| Compound | Symmetry | Case | Functional | Remark | Result |
|---|---|---|---|---|---|
| tetragonal Hf2PdAg3 | P4mm | Cu at the Pd position, 1 in 4 | r²SCAN | doubtful: the cells may be in different spin or electronic states, so their differences needn't come from the stated change | DOS within ~0.4 eV of EF 0.338 states/eV per atom |
| orthorhombic SrMg2In6 | Immm | neutral In vacancy (5-fold site), 36-atom cell | LDA | doubtful: a label or description may not fit the structure that was computed | DOS within ~0.4 eV of EF 0.402 states/eV per atom |
| MgY3Rh8 | Cm | neutral Rh-on-Y antisite (next to 3 Mg, 12 Rh and 1 Y), 36-atom cell | HSEsol | - | DOS within ~0.4 eV of EF 0.567 states/eV per atom |
| monoclinic UFe8Al4 | C2/m | - | LDA | doubtful | DOS within ~0.4 eV of EF 1.271 states/eV per atom; spin polarization P close to the Fermi level -13.98 %; maximum site-projected spin moment 1.557 Bohr magnetons |
| hexagonal SrNb6Sn6 | P6/mmm | - | PBEsol | - | DOS within ~0.4 eV of EF 0.574 states/eV per atom |
| tetragonal Ti4CoCu3 | P4mm | - | BEEF-vdW | - | DOS within ~0.4 eV of EF 0.890 states/eV per atom |
| monoclinic NbV3O8 | Pm | neutral vanadium vacancy (site 1 of 3), 24-atom cell | HSE06 | - | DOS within ~0.4 eV of EF 0.003 states/eV per atom; total spin moment ms of the cell 3 Bohr magnetons; maximum site-projected spin moment 0.789 Bohr magnetons |
| rhombohedral SrMg2ScAu4 | R-3m | neutral Mg antisite on the Sc site, 32-atom cell | PBEsol | - | DOS within ~0.4 eV of EF 0.497 states/eV per atom |
| monoclinic CaAg6In6 | C2/m | neutral In vacancy (site 2 of 3), 26-atom cell | PBEsol | - | DOS within ~0.4 eV of EF 0.366 states/eV per atom |
| trigonal Zr5Te6 | P-3m1 | Fe at the Zr position (site 1 of 4), 1 in 15 | r²SCAN | - | DOS within ~0.4 eV of EF 0.602 states/eV per atom; spin polarization P close to the Fermi level 2.39 %; total spin moment ms of the cell 2.58 Bohr magnetons; maximum site-projected spin moment 2.924 Bohr magnetons |
| Ti6InBi | Amm2 | neutral Ti-on-In antisite, 32-atom cell | BEEF-vdW | - | DOS within ~0.4 eV of EF 1.319 states/eV per atom |
| Ta2AlC MAX phase | - | - | MS0 | - | DOS within ~0.4 eV of EF 0.300 states/eV per atom |